compound	space group	case	method	remark	result
Y₂TiAu₆	P6/mmm, #191	-	MACE-MPA-0 (machine-learned potential)	-	volume 20.7 Å³ per atom
Ni4SnSiO8	F-43m	spins parallel	HLE17	-	largest spin moment on one atom 1.586 μB
Ag₈CuSn₃	P3m1, #156	-	PBEsol	-	volume 18.6 Å³ per atom
Li₄NiN₂	Immm, #71	-	PET-OMat-S (machine-learned potential)	not the ground state	volume 12.2 Å³ per atom
cubic AgTaO₃	-	-	HSE06	-	computed smallest direct gap 3.774 eV; hole mass (harmonic mean over directions) 1.506 m_e; shear modulus (Hill average) 105.4 GPa; Young's modulus (Hill average) 273.7 GPa; elastic constant C11 464.1 GPa; elastic constant C12 107.8 GPa
SiSb₂Te₄	R3̄m, #166	R3̄m chemical order, 40% hetero-pairs	PBEsol0	-	computed band gap 1.06 eV
AmBr₂	P2₁/c, #14	-	PBEsol	-	bulk modulus 20 GPa
CrCo₃S₄	P4̄3m, #215	under biaxial strain of +1% in the (001) plane	r2SCAN	-	energy relative to the unstrained cell 1.334 meV/atom; mean in-plane stress, positive in tension 1.494 GPa
FeAuAs4	P2/m	-	SevenNet-l3i5 (machine-learned potential)	doubtful: it relaxed to a cell whose proportions differ from the given one's by over 8%	shear modulus (Hill average) 28.83 GPa; Young's modulus (Hill average) 79.82 GPa; Poisson's ratio (Hill average) 0.384; longitudinal speed of sound in a polycrystal 4.308 km/s; transverse speed of sound in a polycrystal 1.867 km/s; elastic Debye temperature 237.5 K
ordered ZnTe₀.₃₇₅Se₀.₆₂₅	Cm, #8	-	rVV10	-	lattice constant a 14.27 Å; lattice constant b 8.396 Å; lattice constant c 8.434 Å; density 5.241 g/cm³; mean distance to the nearest neighbour 2.532 Å; β of the conventional cell 125.3 °
FeSi₂	P6/mmm, #191	-	HSE06	-	largest spin moment on one atom 3.058 μB
Ac₂CrAlO₆	P4/mmm, #123	-	PBEsol	not the ground state	hole mass (harmonic mean over directions) 1.699 m_e; shear modulus (Hill average) 124.2 GPa; Young's modulus (Hill average) 308.4 GPa; elastic constant C11 368.6 GPa; elastic constant C12 112.5 GPa; elastic constant C13 116.3 GPa
ZnGeO₃ ilmenite	-	under +1.5% shear between [0001] and [11̄00]	r2SCAN	-	electron effective mass 0.25 electron masses
WTe₂	P6̄m2, #187	under biaxial strain of -0.5% in the (0001) plane	rev-vdW-DF2	-	computed smallest direct gap 1.085 eV
AlB₄P₅	Imm2, #44	-	MACE-MPA-0 (machine-learned potential)	without LO-TO splitting	highest zone-center phonon 505 cm⁻¹
MoSnPt₃Se₁₀	P3m1, #156	-	optB88-vdW	doubtful: it includes the strain energy of another functional's geometry	formation energy -0.33 eV per atom
Mn₇NiN₂	P4/mmm, #123	fixed Mn₇PdN₂ cell	HSE06	doubtful	largest spin moment on one atom 3.931 μB
SiGeSb₂Se₆	R3̄, #148	R3̄ chemical order, 0% hetero-pairs	LDA	doubtful: it includes the strain energy of another functional's geometry	energy relative to the R3 order 1.917 meV/atom
B2 IrAl	-	uniaxially strained by +3% along [110]	HSE06	-	mean Fermi velocity 6.118 10⁵ m/s
Zr₆FeCd₅	Immm, #71	external pressure of 2 GPa	LDA	-	density of states within about 0.4 eV of the Fermi level 0.823 states/eV per atom
BaAsP₂	P1̄, #2	-	PET-OMAD-S (machine-learned potential)	-	bulk modulus 43 GPa
InGaAl₅As₇	R3m, #160	-	DD-r²SCANH	-	computed smallest direct gap 1.709 eV
Hf3ZrO8	P-4m2	-3% biaxial strain in the (110) plane	GW (G0W0 from PBE)	-	computed band gap 5.69 eV
Y₄Hf₃Si₃O₁₈	Cm, #8	-	HSE06	-	computed smallest direct gap 5.633 eV